monoclinic PbNa4Si2Te6 [C2] by r2SCAN+rVV10 => electrons per atom (filled shells, Te 5p) 4.7, band centre from the valence band top (filled shells, Te 5p) -1.83 eV
cubic BiCa2O4 [Fd-3m] by DFT (r2SCAN) => energy above hull 77 meV/atom, cohesive energy 4.84 eV/atom, density 5.38 g/cm³, formation energy with spin-orbit coupling -2.229 eV/atom
rhombohedral NpBe2TlCl8 [R-3] by r2SCAN+rVV10 => net magnetic moment 0.33 μB/atom
tetragonal Sn2Zn2Eu [P4/nmm] by DFT (r2SCAN) => states at Fermi level with spin-orbit coupling 0.21 per eV per atom
tetragonal InAcPb2Te4 [I-4m2] by hybrid DFT (HSE06) => calculated least direct gap 0.15 eV, calculated band gap with spin-orbit coupling 0.00 eV
rhombohedral YLaPTe [R3m] by r2SCAN+rVV10 => mean Bader basin volume (La) 23.0 Å³, mean Bader basin volume (Y) 17.2 Å³, mean Bader basin volume (P) 32.0 Å³, mean Bader basin volume (Te) 40.8 Å³
monoclinic VNb2Mg2O8 [C2/c] by r2SCAN+U => mean electron effective mass 4.70 m_e
Na3YU2Se6 [C2/m] by r2SCAN+rVV10 => mean Bader charge (Na) 0.86 e, mean Bader charge (Y) 1.94 e, mean Bader charge (U) 1.83 e, mean Bader charge (Se) -1.36 e